DFT results

compound, symmetry, system, theory, remark, result
Mo6Ta, I4/mmm, -, r²SCAN+SOC, -, DOS within ~0.2 eV of EF 0.442 states/eV per atom
CdCu2Nd2, Cmmm, "(110) face, 4.0 Å thick film", PBEsol, doubtful, DOS within ~0.2 eV of EF 3.169 states/eV per atom
PtTmP, P-6m2, -, OFR2, -, DOS within ~0.2 eV of EF 2.826 states/eV per atom; Fermi velocity averaged over the Fermi surface 0.961 10⁵ m/s; spin polarisation of the electronic states near the Fermi level -86.01 %; maximum spin magnetic moment on a single atom 1.454 μB
CrMo, Cmmm, -, r2SCAN, -, DOS within ~0.2 eV of EF 0.679 states/eV per atom; Fermi velocity averaged over the Fermi surface 6.077 10⁵ m/s
Ge2SnTe4, C2/m, "(110) face, 11.6 Å thick film", r²SCAN+SOC, -, DOS within ~0.2 eV of EF 0.194 states/eV per atom
AuZr3C, Cmcm, -, vdW-DF3-opt2, -, DOS within ~0.2 eV of EF 0.614 states/eV per atom
AlGaPd2Mg4, P-6m2, "(11-20) face, 8.8 Å thick film", HSE06, doubtful, DOS within ~0.2 eV of EF 0.471 states/eV per atom
PtRh3, P63/mmc, "(0001) face, 4.4 Å thick film", WC, doubtful, DOS within ~0.2 eV of EF 1.721 states/eV per atom